Simulation summary

Within r2SCAN, orthorhombic Mg$_2$Hf$_3$Ag$_2$ in Cmmm, no. 65 is found to have a number of 5d electrons per hafnium atom in filled states of 3.1, a Hf 5d-band center vs. E$_F$ (occupied states) of -1.60 eV, a number of 4d electrons per silver atom in filled states of 9.8 and an Ag 4d-band center vs. E$_F$ (occupied states) of -5.56 eV.
Within r2SCAN, monoclinic TiCrB in C2/m, no. 12 is found to have a number of 3d electrons per titanium atom in filled states of 2.8, a Ti 3d-band center vs. E$_F$ (occupied states) of -1.69 eV, a number of 3d electrons per chromium atom in filled states of 5.1, a Cr 3d-band center vs. E$_F$ (occupied states) of -1.81 eV, a number of 2p electrons per boron atom in filled states of 2.7 and a B 2p-band center vs. E$_F$ (occupied states) of -3.26 eV.
Within r2SCAN, orthorhombic AgHg$_2$PO$_4$ in Pbam, no. 55 is found to have a number of 4d electrons per silver atom in filled states of 9.9, an Ag 4d-band center vs. VBM (occupied states) of -2.76 eV, a number of 5d electrons per mercury atom in filled states of 9.9, a Hg 5d-band center vs. VBM (occupied states) of -5.83 eV, a number of 3p electrons per phosphorus atom in filled states of 1.0 and a P 3p-band center vs. VBM (occupied states) of -5.48 eV.
hexagonal KSnSb in P6$_3$mc, no. 186 was studied in r2SCAN+rVV10, where its number of 5s electrons per antimony atom in filled states equals 1.7, its Sb 5s-band center vs. VBM (occupied states) equals -9.25 eV, its number of 5p electrons per antimony atom in filled states equals 3.7 and its Sb 5p-band center vs. VBM (occupied states) equals -2.54 eV.
tetragonal Sc$_3$Ru$_4$Ga in P4/mmm, no. 123 was studied in r2SCAN, where its number of 3d electrons per scandium atom in filled states equals 1.8, its Sc 3d-band center vs. E$_F$ (occupied states) equals -1.85 eV, its number of 4d electrons per ruthenium atom in filled states equals 7.5, its Ru 4d-band center vs. E$_F$ (occupied states) equals -1.76 eV, its number of 4s electrons per gallium atom in filled states equals 1.1 and its Ga 4s-band center vs. E$_F$ (occupied states) equals -7.03 eV.
Within r2SCAN, covellite CuS in P63/mmc is found to have a number of 3d electrons per copper atom in filled states of 9.7, a Cu 3d-band center vs. E$_F$ (occupied states) of -2.42 eV, a number of 3p electrons per sulfur atom in filled states of 4.7 and a S 3p-band center vs. E$_F$ (occupied states) of -4.55 eV.
Within r2SCAN, trigonal RaBAsO$_5$ in P3$_1$21, no. 152 is found to have a number of 2p electrons per boron atom in filled states of 1.1, a B 2p-band center vs. VBM (occupied states) of -5.86 eV, a number of 4s electrons per arsenic atom in filled states of 0.5, an As 4s-band center vs. VBM (occupied states) of -8.72 eV, a number of 4p electrons per arsenic atom in filled states of 1.2 and an As 4p-band center vs. VBM (occupied states) of -4.79 eV.
LaRhCuGaSn in P4/nmm was studied in r2SCAN, where its number of 5s electrons per tin atom in filled states equals 1.3, its Sn 5s-band center vs. E$_F$ (occupied states) equals -7.89 eV, its number of 5p electrons per tin atom in filled states equals 2.6 and its Sn 5p-band center vs. E$_F$ (occupied states) equals -3.19 eV.